Calculated properties

Formula, Case, Method, Remark, Anisotropic part (A∥ − A_iso)/2 of the ⁶³Cu hyperfine interaction [MHz]
cubic yttrium(III) oxide, "Cu_Y, charge -1, spin 1/2, on the Y site with 6 O at a mean 2.28 Å, about C1 symmetry, nucleus: Cu with 4 O at 1.96 to 2.13 Å, part of the defect and with the most spin", r2SCAN on HSE06 geometries, "transition-metal guests' couplings missed their lab check; the orbital term is left out, and may be large", -237